crystal	system	theory	remark	activation barrier from reactants adsorbed at infinite separation [eV]
elementary step *Zn(C2H5) + *H → *Zn + *C2H6 over W(110)	-	RPBE//rev-vdW-DF2	a lower path, on which other bonds change too, may exist	1.73
*CH2CO + *O → *CHCO + *OH on Co(0001)	-	r²SCAN+rVV10//rev-vdW-DF2	the same calculation in rev-vdW-DF2 missed its lab check	0.97
reaction Rh(EtCp)(chd)* + O* → Rh(cyclo[CH2CHCHCHCHCH])(EtCp)* + OH* on Rh(111)	chd: 1,3-cyclohexadiene	RPBE//rev-vdW-DF2	-	1.51
reaction Ti(N(CH3)2)2Cl2* + Al(N(CH3)2)2* → Al(N(CH3)2)2Cl* + Ti(N(CH3)2)2Cl* on Al-terminated Al3Ti(110)	-	optB88-vdW//rev-vdW-DF2	the same calculation in rev-vdW-DF2 missed its lab check	0.89
IrF6* + AlCl3* → IrF5* + AlCl3F* step on the (110) surface of IrAl with mixed Al/Ir termination	-	rev-vdW-DF2	this method missed its lab check; the surface itself rearranges; only an estimate, as no saddle converged	0.53
surface reaction Ni(TMEDA)Cl2(ads) + AlH(CH3)2(ads) → Ni(TMEDA)Cl(ads) + AlH(CH3)2Cl(ads) on NiAl(110) with Al/Ni termination	tmeda: tetramethylethylenediamine	rev-vdW-DF2	this method missed its lab check; only an estimate, as no saddle converged; further bonds break past the saddle	0.34
reaction MoCp2* + O* → Mo(Cp)* + cyclo[CH(O)CHCHCHCH]* on Mo(111)	-	RPBE//rev-vdW-DF2	only an estimate, as no saddle converged	2.22
reaction Ir(hfac)(CO)2* + O* → Ir(hfac)(CO)* + CO2* on Ir(111)	hfac: hexafluoroacetylacetonate	rev-vdW-DF2	this method missed its lab check	1.53